1. Ba2YF8 [C2/m, no. 12]: DFT-HSE06 largest sphere-integrated F moment magnitude 0.40 μB
2. RbTeF6 [R-3m, no. 166]: DFT-HSE06 largest sphere-integrated Te moment magnitude 0.15 μB, largest sphere-integrated F moment magnitude 0.12 μB
3. V3TeBr4Cl3 [P1, no. 1]: DFT-HSE06 largest sphere-integrated V moment magnitude 1.91 μB, largest sphere-integrated Te moment magnitude 0.15 μB
4. Ba2NiRuO6 [R-3m]: DFT-HSE06 largest sphere-integrated Ni moment magnitude 1.71 μB, largest sphere-integrated Ru moment magnitude 1.26 μB, largest sphere-integrated O moment magnitude 0.16 μB
5. Na2RhO3 [C2/m]: DFT-HSE06 largest sphere-integrated Rh moment magnitude 0.59 μB, largest sphere-integrated O moment magnitude 0.11 μB
6. Tl2NiI2Cl2 [Fmmm, no. 69]: DFT-HSE06 largest sphere-integrated Ni moment magnitude 1.64 μB
7. BaCuF6 [R-3m, no. 166]: DFT-HSE06 largest sphere-integrated Cu moment magnitude 0.64 μB
8. Cs2NaPa3S8 [R3m, no. 160]: DFT-HSE06 largest sphere-integrated Pa moment magnitude 0.89 μB
9. KTl2Pa3S8 [R3m, no. 160]: DFT-HSE06 largest sphere-integrated Pa moment magnitude 0.89 μB